DFT results

Task: estimate the SevenNet-l3i5+D3(BJ) (machine-learned potential) result for ordered Sc₀.₂₅Ga₀.₂₅Al₀.₅N [P4̄2m, No. 111] (shear strain of +0.75% between the [001] and [100] directions).
Answer: energy relative to the unstrained structure 0.209 meV/atom and shear component of the stress tensor 0.768 GPa

Q: What does revPBE give for CsH2SbO4 [P21] (-1.5% biaxial strain in the (001) plane)?
A: The energy relative to the unstrained structure is 0.864 meV/atom and the half-trace of the in-plane stress tensor (compression negative) is -0.495 GPa.

Task: estimate the DFT-PBE result for Cs₃Cl₂Br [Immm, No. 71] (uniaxial [100] strain of -1.2%).
Answer: energy relative to the unstrained structure 0.331 meV/atom and applied uniaxial stress (σ > 0 for tension) -0.143 GPa

Task: estimate the PET-MAD-S 1.6 (machine-learned potential) result for LaPd₅ [P6/mmm, No. 191] (under biaxial strain of +3% in the (0001) plane).
Answer: energy relative to the unstrained structure 21.38 meV/atom and half-trace of the in-plane stress tensor (compression negative) 5.856 GPa